Simulation summary

formula  space group  case  functional  remark  result
Na2TeO4  I4/mmm  -  SevenNet-0 (machine-learned potential)  -  elastic constant C44 22.14 GPa; Poisson's ratio (Hill average) 0.283; longitudinal speed of sound in a polycrystal 5.683 km/s; transverse speed of sound in a polycrystal 3.127 km/s; elastic Debye temperature 436.2 K
Ni2Pd3Ba  P6/mmm  -  PET-OMat-S (machine-learned potential)  -  elastic constant C44 51.72 GPa; Poisson's ratio (Hill average) 0.314; longitudinal speed of sound in a polycrystal 4.206 km/s; transverse speed of sound in a polycrystal 2.192 km/s; elastic Debye temperature 278.3 K
Li2KAsI6  R-3  -  MACE-MPA-0 (machine-learned potential)  -  elastic constant C44 3.48 GPa; Poisson's ratio (Hill average) 0.250; longitudinal speed of sound in a polycrystal 2.053 km/s; transverse speed of sound in a polycrystal 1.185 km/s; elastic Debye temperature 114.9 K
Zn7Se5Te2  R3m  -  MACE-MPA-0 (machine-learned potential)  -  elastic constant C44 19.66 GPa; Poisson's ratio (Hill average) 0.306; longitudinal speed of sound in a polycrystal 3.962 km/s; transverse speed of sound in a polycrystal 2.095 km/s; elastic Debye temperature 237.1 K
GaSc4N5  I-4m2  -  PET-OMAD-S+D3(BJ) (machine-learned potential)  -  elastic constant C44 58.68 GPa; Poisson's ratio (Hill average) 0.370; longitudinal speed of sound in a polycrystal 7.289 km/s; transverse speed of sound in a polycrystal 3.316 km/s; elastic Debye temperature 469.6 K
ZnNi2Pd  P4/mmm  on the lattice of PdNi2Al  PET-OMat-S (machine-learned potential)  -  elastic constant C44 85.72 GPa; Poisson's ratio (Hill average) 0.362; longitudinal speed of sound in a polycrystal 4.977 km/s; transverse speed of sound in a polycrystal 2.312 km/s; elastic Debye temperature 334.1 K
Ir2FeW  P4/mmm  on the lattice of NbFeIr2  MACE-MPA-0 (machine-learned potential)  -  elastic constant C44 171.6 GPa; Poisson's ratio (Hill average) 0.221; longitudinal speed of sound in a polycrystal 5.124 km/s; transverse speed of sound in a polycrystal 3.067 km/s; elastic Debye temperature 414.6 K
Ni3Cu3Fe  R3m  -  EAM (force field)  -  elastic constant C44 52.36 GPa; Poisson's ratio (Hill average) 0.308; longitudinal speed of sound in a polycrystal 5.050 km/s; transverse speed of sound in a polycrystal 2.660 km/s; elastic Debye temperature 393.2 K
HgLaSbS  R-3m  -  MACE-MPA-0 (machine-learned potential)  -  elastic constant C44 8.28 GPa; Poisson's ratio (Hill average) 0.391; longitudinal speed of sound in a polycrystal 3.086 km/s; transverse speed of sound in a polycrystal 1.308 km/s; elastic Debye temperature 143.4 K
Ga2ZnW  I-4m2  -  BEEF-vdW  doubtful: differences from other cells or methods may come from unequal k-meshes, smearings or other settings  elastic constant C44 80.62 GPa
Hf4CO2N  P4/mmm  -  MACE-MPA-0 (machine-learned potential)  -  elastic constant C44 60.65 GPa; Poisson's ratio (Hill average) 0.333; longitudinal speed of sound in a polycrystal 5.330 km/s; transverse speed of sound in a polycrystal 2.665 km/s; elastic Debye temperature 390.2 K
Mo2V3  R-3m  -  PET-OMat-S (machine-learned potential)  -  elastic constant C44 68.85 GPa; Poisson's ratio (Hill average) 0.395; longitudinal speed of sound in a polycrystal 5.796 km/s; transverse speed of sound in a polycrystal 2.413 km/s; elastic Debye temperature 334.7 K